{"compound": "thermal ALD of WSi2 on the Si-terminated (112) face of WSi2 in its tetragonal structure (W(CH3)6 pulse then SiH3Cl pulse)", "system": "doses: 10 Pa for 2 s then 100 Pa for 10 s, with 5 s purges", "method": "a mean-field microkinetic model on rev-vdW-DF2 (worse than guessing on published processes)", "remark": "this model missed its lab check; growth from the precursor alone may be false; the model has no sink for the precursor's carbon, so any that stays limits growth; some by-products' volatility is assumed; saturation is unsure, as dense layers rebuild the surface; self-limited growth, with solid C favoured", "net Si growth per cycle (400 °C) [atoms/nm²]": 2.2, "net W growth per cycle (400 °C) [atoms/nm²]": 1.1}
{"compound": "thermal ALD of TiSi2 on Si-terminated C54-TiSi2(111) from TiCpCl3, then SiH2I2", "system": "doses: 10 Pa for 2 s then 100 Pa for 10 s, with 5 s purges", "method": "a mean-field microkinetic model on r²SCAN+rVV10//rev-vdW-DF2 (worse than guessing on published processes)", "remark": "this model missed its lab check; the model has no sink for the precursor's carbon, so any that stays limits growth; saturation is unsure, as dense layers rebuild the surface; no growth of TiSi2, with solid SiC favoured; that may be false, as this functional puts deposition too far uphill; not yet steady", "net Si growth per cycle (400 °C) [atoms/nm²]": 0.0074, "net Ti growth per cycle (400 °C) [atoms/nm²]": 0.00}